DFT results

low-density amorphous InGaZnO4 (5.24 g/cm³), Zn atom (bonded to 4 O; 2.47 Å from the defect) at interstitial H (charge +1; as a hydroxyl; nearest metals Zn at 2.4 Å, Zn at 2.5 Å, In at 2.7 Å, Ga at 3.5 Å and In at 3.6 Å) / DFT-r2SCAN (remark: not checked against measurements; a learned potential made the glass; without the cell's charged background, about 0.2 eV higher per unit of positive charge; with the core hole its sign may differ) / initial-state chemical shift of the Zn 1s binding energy from its mean in the defect-free film 0.40 eV / Zn 1s binding energy shift in the initial-state approximation, relative to the same atom without the defect 0.53 eV
rutile GeO2 (P4_2/mnm, #136), hydrogen–nitrogen defect pair (H_i–N_O), charge +1, spin 1/2, about Cs symmetry, nucleus: O with 3 Ge at 1.89 to 1.92 Å and 1 H at 2.14 Å, 2.67 Å from the atom with the most spin, mean of 2 alike / PBEsol on HSE06 geometries / isotropic part of the ¹⁷O hyperfine tensor -6.22 MHz / axial component of the ¹⁷O hyperfine tensor, (A∥ − A_iso)/2 -5.04 MHz / nuclear quadrupole coupling constant of ¹⁷O 7.38 MHz / Voronoi spin population of the atom 0.029 electrons
O-deficient, In-doped monoclinic Hf0.5Zr0.5O2 (P21/c), 18.8% of cation sites holding In and 4.69% of O sites empty for charge neutrality, 0 GPa, Hf13Zr13In6O61 quasirandom supercell, single configuration / DFT (LDA) / mean static relative permittivity at constant strain 17.1 / smallest principal value of ε_r^S (static) 14.8 / ε_2^S (static, ε_1^S ≤ ε_2^S ≤ ε_3^S, principal values) 17.7 / largest principal static ε_r at constant strain 19.0
loss of one H atom from adsorbed CH3NH to the W(110) surface, leaving CH2NH* and H* / r2SCAN+rVV10//rev-vdW-DF2 (remark: not checked against measurements) / ΔE of reaction with adsorbates at infinite separation -0.93 eV
single gas-phase pair of neutral Tc and Pd atoms, lowest state found, E(AB) − E(A) − E(B) / scalar-relativistic r2SCAN (remark: not checked against measurements; r2SCAN's free Tc atom has a configuration that isn't the lowest in CCSD(T)) / interaction energy at a separation of 1.6 Å 9.630 eV / interaction energy at a separation of 1.8 Å 1.684 eV / interaction energy at a separation of 2 Å -1.606 eV / interaction energy at a separation of 2.2 Å -2.701 eV
the gas-phase reaction SiMeCl3 + H2O → SiCl3(OH) + CH4 / transition-state theory on CCSD(T)//PBE0-D3(BJ) (remark: not checked against measurements; the barrier from the reactants' complex may be much higher) / log10(k_obs/s⁻¹) under pseudo-first-order conditions, 100 Pa co-reactant, 200 °C -19.4 / log10(k_obs/s⁻¹) under pseudo-first-order conditions, 100 Pa co-reactant, 300 °C -15.6 / log10(k_obs/s⁻¹) under pseudo-first-order conditions, 100 Pa co-reactant, 400 °C -12.9
acetylacetonate adsorbed on Mo(321), 1.11 nm² cell, acac: acetylacetonate / rev-vdW-DF2 / work function of the adsorbate-covered surface at 3.6 per nm² 2.79 eV / mean atoms-in-molecules (Bader) net charge per adsorbate at 3.6 per square nanometre -1.34 e
hydroxylated monoclinic ZrO2(-111), with 4.5 bridging OH per nm², Mo atom (bonded to 6 C) of intact adsorbed Mo(CO)6, coverage 0.75 per nm² / HSE06 ΔSCF on r2SCAN+rVV10 geometries (remark: its lab check passed, but had no case like this; its calibration, in a metal, may not carry over; less sure for a transition metal in a compound) / Mo 3d5/2 binding energy (referenced to the vacuum level of the adsorbate-free surface, calibrated to one measured line) 234.28 eV
amorphous In-Ga-Zn oxide (In:Ga:Zn = 4:2:3), O atom (bonded to 1 In, 1 Ga and 1 Zn; 2.73 Å from the defect) at an O vacancy holding two H (charge +2; as one H on metal and a hydroxyl; the missing O was bonded to 2 In and 2 Ga; nearest metals Ga at 1.8 Å, Ga at 2.2 Å, In at 2.4 Å, In at 2.5 Å and Zn at 3.5 Å) / DFT-r2SCAN (remark: such values missed their lab check; a learned potential made the glass) / ¹⁷O quadrupole coupling constant (C_Q) 5.30 MHz / asymmetry parameter η of the electric field gradient tensor 0.70
a-Al2O3 with a surface OH coverage of 7.2 per nm², reaction EtI → I* + C2H5* (EtI = iodoethane), A = 1.11 nm² per cell / ωB97M-V//r2SCAN+rVV10 (remark: r2SCAN+rVV10 missed its lab check on barriers; one patch of a glass that a learned potential made; other bonds change too; the slab has a lower form) / activation barrier from the adsorbed state 1.54 eV / E_TS relative to the separated reactants 0.83 eV
the reaction CH* + O* → OH* + C* on Ni(111) / rev-vdW-DF2 / d(C–H) at the transition state for the bond being cleaved 1.40 angstrom / hydrogen-oxygen distance in the activated complex (bond being formed) 1.28 angstrom / TS imaginary mode frequency with a frozen slab (absolute value) 1691 cm⁻¹ / Q_ads^TS (Bader, net) -1.12 e / change in forward activation energy on including zero-point energy -0.14 eV
the reaction cyclo[CCCH2CH2CH(O)CH]* → CCH2CH2CH(O)CHC* on Ru(0001) / rev-vdW-DF2 (remark: this method missed its lab check) / reaction barrier measured from the adsorbed reactant 0.36 eV
GaMe3 adsorbed on Si(100)-(2×1), with one F on each dimer atom, coverage 0.85 per nm², reacted: split into GaC2H6 (on Si) and CH3 (on Si), 1 Ga-C bond opened / rev-vdW-DF2//r2SCAN+rVV10 (remark: not checked against measurements; other products may be lower) / ΔE_ads, reactive, from the gas phase (exothermic < 0) -1.00 eV
gas-phase dissociative ionization e⁻ + TaMeCl → TaCl + CH3⁺ + 2 e⁻ / PBE0-D3(BJ)//ωB97X-D3(BJ) (remark: not checked against measurements; includes a large, rough spin-orbit shift; a ground state's spin is unsure) / thermochemical threshold at 0 K 13.19 eV
N doping on the O site in an amorphous Al2O3 capacitor stack with Mo(110) electrodes on both sides, 1.1 Å from the terminating plane of the electrode at interface 1, local bonding 1 Al + 3 Mo, density per area 8.9×10¹³ cm⁻² / LAK (remark: one site in one model; unstable Bader basins) / number of electrons the electrode gains from the defect, from Bader analysis -0.30 / Bader charge on N -1.64 e
clean NiAl(110) surface, surface Ni atom (bonded to H, 6 Al and 4 Ni; 0.2 Å below the adsorbate-free surface's top heavy atom; one of 2 alike) beside reacted AsH3 (split into AsH (on Al and Ni) and 2 × H (on Ni)), at a coverage of 1.08/nm² / PBEsol ΔSCF on r2SCAN+rVV10 geometries (remark: its lab check passed, but had no case like this; other products may be lower) / Ni 2p3/2 binding energy (referenced to the Fermi level, calibrated to one measured line) 852.73 eV / nickel 2p3/2 core-electron binding energy shift (ΔCEBE) from the same level in the substrate -0.14 eV
the gas-phase reaction Cu(hfac)2(PMe3) → Cu(hfac)2 + PMe3, hfac: hexafluoroacetylacetonato / ωB97M-V//PBE0-D3(BJ) (remark: this method missed its lab check) / bond dissociation enthalpy at 298 K 85.9 kJ mol⁻¹ / reaction Gibbs free energy at 298 K and 1 bar 42 kJ mol⁻¹ / reaction Gibbs free energy at 500 K and 1 bar 10 kJ mol⁻¹ / reaction Gibbs free energy at 700 K and 1 bar -22 kJ mol⁻¹
single interstitial Rh atom in a-HfSiO4, charge state q = 0, lowest-energy site per supercell, averaged over supercells / PBEsol on r2SCAN geometries (remark: not checked against measurements; a learned potential made the glass) / insertion energy relative to bulk Rh 3.04 eV / E_sol vs. isolated Rh atom -3.63 eV
CaPd2P2 (I4/mmm), (100) top surface, current along [010], single crystal with fully diffuse surfaces / r2SCAN + a Boltzmann size-effect model (remark: not checked against measurements; its bulk resistivity comes from a calculation that missed its lab check) / thin-film resistivity at 295 K and 5 nm thickness 42.5 μΩ cm / thin-film resistivity at 295 K and 10 nm thickness 36.4 μΩ cm / thin-film resistivity at 295 K and 20 nm thickness 33.4 μΩ cm
a-SiO2 with a surface OH coverage of 4.1 per nm², reaction O-H* + HfCp(NMe2)3 → O-Hf(C5H5)(NMe2)2* + HNMe2 (HfCp(NMe2)3 = (cyclopentadienyl)tris(dimethylamido)hafnium) at a full inhibitor layer of butanoic acid (bound by nPrCOOH + OH* → C4H7O2* + H2O; 3.4 per nm²), less one molecule per cell,, 1.45 nm² slab cell, gas phase at 10 Pa / transition-state theory on HSE06-D3(BJ)//r2SCAN+rVV10 (remark: not checked against measurements; from a constrained structure, not a true saddle; one patch of a glass that a learned potential made; the separated products may be too high; the slab has a lower form; with estimated vibrations) / log10 of the net turnover frequency in s⁻¹ at 150 °C, neglecting competing reactions 4.1 / log10 of the net turnover frequency in s⁻¹ at 250 °C, neglecting competing reactions 4.1 / log10 of the net turnover frequency in s⁻¹ at 350 °C, neglecting competing reactions 4.0
(10-13)[1-210] symmetric tilt grain boundary in AlB2-type TiB2 / RPBE (remark: not checked against measurements) / separation work 4.68 J/m2
Ga-Zn-O in the amorphous phase (Ga:Zn at. ratio 1:1), O atom (bonded to 2 Ga and 1 Zn; to 2 Ga and 2 Zn without the defect; 3.83 Å from the defect) at interstitial H (charge +1; as a hydroxyl; nearest metals Ga at 2.4 Å, Ga at 2.4 Å, Ga at 2.9 Å, Ga at 3.1 Å and Ga at 3.7 Å) / HSE06 on r2SCAN geometries (remark: such values missed their lab check; a learned potential made the glass) / ¹⁷O quadrupole coupling constant (C_Q) 3.93 MHz
single gas-phase pair of neutral Cd and Ta atoms, lowest-energy spin-unrestricted solution found / scalar-relativistic LDA (remark: unlike r2SCAN's) / net number of unpaired electrons at 0.4 Å 3 / net number of unpaired electrons at 2.4 Å 3 / net number of unpaired electrons at 2.6 Å 3 / net number of unpaired electrons at 2.8 Å 3
C2H4* → CH2CH* + H* on the Al-terminated Al3Ti(110) surface / optB88-vdW//rev-vdW-DF2 (remark: not checked against measurements) / ΔE of reaction with adsorbates at infinite separation 0.17 eV